DFT results

* tetragonal HfNi4Al3 (P4/mmm): HSE06 density of states within about 0.4 eV of the Fermi energy 0.366 states/eV per atom
* tetragonal Sc2HfIn3 (P4/mmm), neutral hafnium-on-indium antisite defect (Hf(In)) (next to 4 Hf, 4 In and 4 Sc), 24-atom supercell: PBEsol density of states within about 0.4 eV of the Fermi energy 0.880 states/eV per atom